DFT results

Cd2STe (R3m, #160), ordered R3m structure with 50% unlike-atom pairs | PBEsol | E_rel (reference: R3m ordering, 25% unlike pairs) 2.569 meV per atom
Mg2Hg2ZnTe5 (R3m), R3m order with 0% unlike pairs | PET-OMAD-S (machine-learned potential) | E_rel (reference: R3m ordering, 25% unlike pairs) -0.565 meV per atom